r²SCAN run on GaAs–GaP mixed crystal with 10% GaP and Be impurities at a density of 10^16.91 cm⁻³ (growth conditions: 800 °C, anion share 0.5) (remark: an upper limit) finished: log10 of the compensating charge per cm³ = 12
PBEsol run on SiC: 4H-SiC with 2 Al, 1 C and 1 N added, and 2 Si removed, in charge state −2, structure a8b1fe finished: energy from the start = -3.09 eV